Task: estimate the TPSS result for TiMo7 (#65).
Answer: computed energy band gap 0.0 eV

Task: estimate the PBE0-1/3+SOC result for NaIBr2 (#166).
Answer: computed energy band gap 3.4 eV

Task: estimate the LDA result for CO2 (carbon dioxide) (#136) (under 1.5 GPa pressure).
Answer: computed energy band gap 6.4 eV

Task: estimate the HSE06 result for Co3CuN (#221).
Answer: computed energy band gap 0.0 eV

Q: What does TPSS give for Rb2Na2Pb4SbAs3 (#8) ((001) biaxial strain, ε_∥ = +2%, ε_⊥ = 0)?
A: The computed energy band gap is 0.3 eV.

Task: estimate the N12 result for Fe2PdNi5 (Pbam) (-0.5% biaxial strain in the (001) plane).
Answer: computed energy band gap 0.0 eV

Q: What does PBEsol give for Mg2V3O8 (#12) (biaxial ε_∥ = -3%, (001) plane)?
A: The computed energy band gap is 0.0 eV.

Q: What does PBEsol give for La2PdNiSn2 (#187)?
A: The computed energy band gap is 0.0 eV.

Task: estimate the LDA result for Rb2CdGeSe4 (#82) ([100]–[001] shear strain: +4.5%).
Answer: computed energy band gap 1.4 eV

Task: estimate the HSE12 result for Zn5HgSe3Te3 (P3m1) (at 1 GPa).
Answer: computed energy band gap 1.6 eV

Q: What does HSE06+D3(BJ) give for In7GaSe4S4 (#156) (biaxial ε_∥ = -1.5%, (0001) plane)?
A: The computed energy band gap is 1.7 eV.

Task: estimate the TASK result for iodide of Millon's base (Hg2NI).
Answer: computed energy band gap 1.4 eV

Q: What does HSE06 give for Ga3SbAs4 (P3m1)?
A: The computed energy band gap is 0.0 eV.

Q: What does rev-vdW-DF2 give for MoVS2Se2 (P-6m2)?
A: The computed energy band gap is 0.0 eV.

Q: What does PBEsol give for Au2InBi2 (#194) (under 4 GPa pressure)?
A: The computed energy band gap is 0.0 eV.

Task: estimate the HSE12s result for Pb3CdS2Se2 (R3m) (-2.25% biaxial strain in the (11-20) plane).
Answer: computed energy band gap 0.9 eV